Computed values

crystal	system	method	Hirshfeld charge on the P atom [e]	Hirshfeld charge on the trimethylsilyl ligand [e]	Hirshfeld charge on each Cl atom [e]	Hirshfeld spin population on the P atom	Hirshfeld spin population on the trimethylsilyl ligand	Hirshfeld spin population on each Cl atom
gaseous P(SiMe3)Cl2⁻	doublet, anion of: dichloro(trimethylsilyl)phosphine	ωB97X-D3(BJ)	-0.08	-0.21	-0.36	0.70	0.08	0.11